Calculated properties

With r2SCAN+D4, we obtain for triclinic AlBi2Br5Te2 (space group P-1) a ρ_calc of 5.47 g/cm^3 and an energy above the lowest-energy combination of other phases of 12 meV per atom.
Calculations on SbAs7 (space group P1) with DFT (r2SCAN) yield a ρ_calc of 5.27 g/cm^3, an energy above the lowest-energy combination of other phases of 44 meV per atom and an E_coh per atom of 2.79 eV/atom.